Ni4Be5Si2 (space group P-3m1) was studied in r2SCAN, where its electron-phonon resistivity at 300 K equals 8.7 μΩ-cm.
GaPt (space group Pnma, no. 62) was studied in r2SCAN, where its line resistivity at 8 nm linewidth and 300 K (square cross-section, r2SCAN) equals 17.4 μΩ-cm.
InS (space group C2/c, no. 15) was studied in r2SCAN, where its density equals 4.35 g cm⁻³ and its E_coh equals 3.26 eV atom⁻¹. Experimentally, InS (Pnnm) has a density of 5.18 g/cm³.
Al3PbTlSiO8 (space group Pc, no. 7) (temperature: 300) was studied in Boltzmann equation in PET-MAD, on a structure that the potential relaxed and DFT didn't, where its mean lattice thermal conductivity κL at 300 K (BTE, machine learning potential) equals 1.30 W/m-K, its largest principal value of the lattice thermal conductivity tensor at 300 K (machine learning interatomic potential, phonon BTE) equals 1.41 W/m-K, its lowest directional lattice thermal conductivity at 300 K from the Boltzmann transport equation with a machine-learning interatomic potential equals 1.14 W/m-K, its MLIP-based Boltzmann-transport lattice thermal conductivity anisotropy (highest/lowest direction) at 300 K equals 1.24, its directionally averaged lattice thermal conductivity κL of the isotopically pure crystal at 300 K from the phonon BTE with an ML potential equals 1.30 W/m-K and its MLIP-BTE average phonon linewidth normalized by frequency at 300 K equals 5.82 %.
SnMnCs2O4 (space group Pca21, no. 29) was studied in r2SCAN+U, where its net spin moment equals 0.00 μB/atom.
Within HSE06, AcAlO3 (space group Pm-3m) (temperature: 300) is found to have a κL,c (300 K, BTE, HSE06) of 15.09 W/m-K.
Within r2SCAN, spinel Co2MgO4 (temperature: 300, grain: 1000) is found to have a r2SCAN Boltzmann-transport lattice thermal conductivity κl along the best-conducting direction at 300 K of 64.24 W/m-K, an isotropic average of the lattice thermal conductivity tensor at 300 K without isotopic disorder (phonon Boltzmann equation, r2SCAN meta-GGA) of 65.01 W/m-K, a four-phonon scattering fraction for heat-carrying modes at 300 K from the Boltzmann transport equation with r2SCAN of 2.0 %, a phonon mean-free-path at a normalised accumulated thermal conductivity of 0.5 at 300 K (Peierls–Boltzmann equation, r²SCAN) of 197.4 nm, a r2SCAN phonon thermal conductivity in the a direction at 300 K from Boltzmann transport theory of 64.24 W/m-K and a lattice contribution to the thermal conductivity along b at 300 K (Boltzmann transport, r2SCAN meta-GGA) of 64.24 W/m-K.
Nb3BiSbTe5 (space group Fmm2, no. 42) was studied in HSE06, where its theoretical bandgap equals 1.03 eV.
Within r2SCAN+rVV10, the (02-21) surface plane of Cd3Hg3TlGeAs3Se12 (space group R3, no. 146) is found to have a surface energy γ of 0.45 J m⁻².
Within HSE06, VTaO4 (space group I41md, no. 109) (temperature: 300) (remark: without scattering by spins) is found to have a κph at 300 K along the most thermally conductive direction, from the BTE at the HSE06 level of 12.88 W/m-K, an isotopically pure mean κL at 300 K (HSE06, BTE) of 12.66 W/m-K, a κL along a at 300 K (HSE06, BTE) of 12.88 W/m-K, a lattice thermal conductivity κb at 300 K from HSE06 BTE calculations of 12.88 W/m-K and a κL,c (300 K, BTE, HSE06) of 12.22 W/m-K.
Within r2SCAN, Ir2SrAs2 (space group P4/nmm, no. 129) is found to have an enthalpy of formation of -0.66 eV atom⁻¹.
The (1 1 0) surface plane of AuScSi (space group F-43m, no. 216) was studied in r2SCAN, where its workfunction equals 3.47 eV.
Be2CuNi (space group Fm-3m, no. 225) was studied in r2SCAN, where its shear modulus μ equals 84 GPa and its Young's modulus equals 217 GPa.
Within r2SCAN, AlBe2AgO4 (space group P-3m1, no. 164) is found to have an enthalpy of formation of -2.50 eV atom⁻¹.
Within r2SCAN+rVV10, DyInI3Br (space group P-1) (remark: 4f levels left out) is found to have a theoretical bandgap of 2.76 eV.
Within r2SCAN, the (1 1 0) surface plane of ordered Ga0.25Al0.75As (space group P-43m, no. 215) is found to have a surface energy γ of 0.82 J m⁻².
Within r2SCAN, Al7O3N5 (space group R3m) is found to have an enthalpy of formation of -2.11 eV atom⁻¹.
Within HSE06, melilite-type Be2Y2SiO7 is found to have a theoretical Eg (direct) of 7.01 eV and a theoretical E_gap with SO coupling of 7.00 eV.
Within r2SCAN, the (10-10) surface plane of MoTiC2 (space group P63/mmc, no. 194) is found to have a workfunction of 4.11 eV.
Within r2SCAN, HfPr3As2F7 (space group P-3m1, no. 164) (remark: 4f levels left out) is found to have a theoretical bandgap of 0.41 eV.
Within r2SCAN+rVV10, ordered GaSb0.75As0.25 (space group P-43m, no. 215) is found to have an enthalpy of formation of -0.24 eV atom⁻¹.
ZnHf2Si2As2 (space group P-4m2, no. 115) was studied in PBEsol, where its B0 equals 116 GPa.
CdZnO2 (space group Pmc21) (temperature: 300) was studied in Boltzmann equation in r2SCAN, where its r2SCAN direction-averaged lattice thermal conductivity κL at 300 K equals 11.1 W/m-K, its r2SCAN BTE phonon thermal conductivity κph in the direction of poorest heat conduction at 300 K equals 8.50 W/m-K, its anisotropy factor κ_lat(max)/κ_lat(min) at T = 300 K from the BTE with the r2SCAN meta-GGA equals 1.56, its r2SCAN BTE mode-averaged phonon linewidth normalized by frequency at 300 K equals 1.14 % and its wave-like tunneling fraction of the lattice thermal conductivity at 300 K from the Boltzmann transport equation with r2SCAN equals 1.10 %.
The (110) surface of Ag2InGaTe2Se2 (space group P1) was studied in r2SCAN, where its surface energy γ equals 0.32 J m⁻².